- cubic SrLa₃SbSe₃ [Pm-3m], element: La: r2SCAN+rVV10 principal component of the electric field gradient at the lanthanum nucleus -9.95 10²¹ V/m², La quadrupolar asymmetry parameter ηQ 0.00, ¹³⁹La QCC 49.54 MHz, highest ¹³⁹La NQR frequency 10.62 MHz
- CsLaSe2 [R-3m], element: La: r2SCAN+rVV10 principal component of the electric field gradient at the lanthanum nucleus 4.62 10²¹ V/m², La quadrupolar asymmetry parameter ηQ 0.00, ¹³⁹La QCC 23.02 MHz, highest ¹³⁹La NQR frequency 4.93 MHz
- cubic La₃YSnSe₃ [Pm-3m], element: La: r2SCAN+rVV10 principal component of the electric field gradient at the lanthanum nucleus -11.26 10²¹ V/m², La quadrupolar asymmetry parameter ηQ 0.00, ¹³⁹La QCC 56.10 MHz, highest ¹³⁹La NQR frequency 12.02 MHz
- cubic La₃Sn [Pm-3m]: r2SCAN+rVV10 principal component of the electric field gradient at the lanthanum nucleus 14.55 10²¹ V/m², highest ¹³⁹La NQR frequency 15.53 MHz
- cubic CaLa₃SnSe₃ [Pm-3m], element: La: r2SCAN+rVV10 principal component of the electric field gradient at the lanthanum nucleus -11.37 10²¹ V/m², La quadrupolar asymmetry parameter ηQ 0.00, ¹³⁹La QCC 56.63 MHz, highest ¹³⁹La NQR frequency 12.14 MHz